Computed values

[r2SCAN+rVV10] hexagonal Nb4AlC3(0001) grown on hexagonal AlN(0001)A (remark: this method failed a lab check: work of separation): interfacial work of separation = 4.01 J/m2
[r2SCAN+rVV10] cubic Ag2O(110) grown on tetragonal CuInSe2(110): interfacial work of separation = 1.08 J/m2, shortest interatomic distance across the interface = 2.05 Å, interface dipole = 0.0325 eV
[r2SCAN+rVV10] cubic Ac(111) grown on rhombohedral KNdTe2(0001) (remark: this method failed a lab check: work of separation): interfacial work of separation = 0.248 J/m2
[r2SCAN+rVV10] Cmcm ScSi(010) on Fm-3m Co2MnSi(110), fit 2: interfacial work of separation = 2.56 J/m2, shortest interatomic distance across the interface = 2.43 Å, junction contact potential = -2.12 eV
[r2SCAN+rVV10] orthorhombic MgB7(011) grown on cubic CdSe(110): interfacial work of separation = 1.41 J/m2, shortest interatomic distance across the interface = 2.11 Å, interface dipole = 0.940 eV
[r2SCAN+rVV10] cubic TiW(100) [bcc (100)] grown on cubic TaN(100): interfacial work of separation = 5.45 J/m2, shortest interatomic distance across the interface = 2.08 Å, junction contact potential = 0.898 eV
[r2SCAN+rVV10] cubic Al(100) grown on rhombohedral CuInO2(01-12) (remark: this method failed a lab check: work of separation): interfacial work of separation = 1.62 J/m2
[r2SCAN+rVV10] Fm-3m ScB12(100) on P63mc AlN(11-20) (remark: this method failed a lab check: work of separation): interfacial work of separation = 3.34 J/m2
[r2SCAN+rVV10] hexagonal GaN(10-10) grown on monoclinic Te2O5(001): interfacial work of separation = 1.24 J/m2, shortest interatomic distance across the interface = 1.88 Å, interface dipole = -0.558 eV
[r2SCAN+rVV10] cubic Ag(110) grown on cubic CsBr(110), coincidence cell 2 (remark: this method failed a lab check: work of separation): interfacial work of separation = 0.443 J/m2
[r2SCAN+rVV10] rhombohedral MoB2(10-14) grown on cubic CaS(100) (remark: this method failed a lab check: work of separation): interfacial work of separation = 1.06 J/m2
[r2SCAN+rVV10] P63/mmc NbSe2(0001) on P4/mmm TaRu(101): interfacial work of separation = 2.29 J/m2, shortest interatomic distance across the interface = 2.48 Å, junction contact potential = 1.09 eV
[r2SCAN+rVV10] rhombohedral KLaO2(10-14) grown on monoclinic Zn2V2O7(021): interfacial work of separation = 0.650 J/m2, shortest interatomic distance across the interface = 1.87 Å, interface dipole = -1.85 eV
[r2SCAN+rVV10] P6/mmm TiB2(10-11) on Pm-3m ScAl3(100): interfacial work of separation = 3.12 J/m2, shortest interatomic distance across the interface = 2.27 Å, junction contact potential = 0.850 eV
[r2SCAN+rVV10] hexagonal Ru(10-11) grown on hexagonal Os(10-11), coincidence cell 3: interfacial work of separation = 7.75 J/m2, shortest interatomic distance across the interface = 2.64 Å, junction contact potential = -0.362 eV
[r2SCAN+rVV10] cubic CaO(100) grown on monoclinic NiWO4(010): interfacial work of separation = 1.28 J/m2, shortest interatomic distance across the interface = 2.03 Å, interface dipole = -1.84 eV